First-principles data

GaI<sub>3</sub>Li [P2<sub>1</sub>/m, monoclinic]; r2SCAN meta-GGA; formation energy: -0.90 eV/atom
F<sub>5</sub>FeKRb<sub>2</sub> [Pmm2, orthorhombic]; r2SCAN+U; formation energy: -2.83 eV/atom
KNaRu4As4 [P4/mmm]; r2SCAN meta-GGA; formation energy: -0.47 eV/atom
AgCrNaO<sub>4</sub> [Cmcm, orthorhombic]; r2SCAN+rVV10; formation energy: -1.63 eV/atom